Task: estimate the vdW-DF2 result for aniline adsorbed on clean Re(0001) (not dissociated, surface concentration 0.95E14 cm-2).
Answer: shortest N(adsorbate)-Re(surface) bond length 2.47 angstrom